Computed values

Compound, System, Functional, Remark, Result
a-InGaZnO₄ (cooling rate 3 K/ps), "O atom (bonded to 3 In and 1 Ga; 3.73 Å from the defect) at interstitial H (charge -1; as a hydroxyl; nearest metals Ga at 2.4 Å, In at 2.4 Å, Zn at 2.4 Å, In at 2.7 Å and Ga at 3.4 Å)", DFT (r2SCAN), "such values missed their lab check; a learned potential made the glass; metals trap two of the electrons, and in HSE06 such forms are almost never as stable as charge +1; includes a lasting rearrangement of the glass", ¹⁷O NMR quadrupolar coupling parameter C_Q 2.81 MHz; η (EFG) 0.62
amorphous InGaZnO_x (In/Ga/Zn molar ratio 2/1/2), "O atom (bonded to 1 In, 1 Ga and 1 Zn; 3.11 Å from the defect) at an O vacancy holding two H (charge 0; as two H on metals; the missing O was bonded to 2 In, 1 Ga and 1 Zn; nearest metals Zn at 1.9 Å, In at 2.2 Å, Ga at 2.3 Å, In at 2.6 Å and Zn at 3.1 Å)", HSE06 on r2SCAN geometries, such values missed their lab check; a learned potential made the glass; includes a lasting rearrangement of the glass, ¹⁷O NMR quadrupolar coupling parameter C_Q 4.67 MHz
amorphous form of In₂O₃, "O atom (bonded to 3 In; 2.86 Å from the defect) at interstitial H (charge -1; as H on metal; nearest metals In at 1.9 Å, In at 1.9 Å, In at 2.6 Å, In at 2.6 Å and In at 3.8 Å)", HSE06 on r2SCAN geometries, such values missed their lab check; a learned potential made the glass; usually not the lowest form at this charge, ¹⁷O NMR quadrupolar coupling parameter C_Q 5.35 MHz
amorphous In-Ga-Zn oxide (In:Ga:Zn = 2:1:1), "O atom (bonded to 1 In and 2 Ga; 3.26 Å from the defect) at interstitial H (charge -1; as H on metal; nearest metals Ga at 1.6 Å, In at 2.1 Å, Ga at 2.9 Å, Ga at 3.3 Å and Ga at 3.7 Å)", HSE06 on r2SCAN geometries, such values missed their lab check; a learned potential made the glass; usually not the lowest form at this charge; includes a lasting rearrangement of the glass, ¹⁷O NMR quadrupolar coupling parameter C_Q 4.85 MHz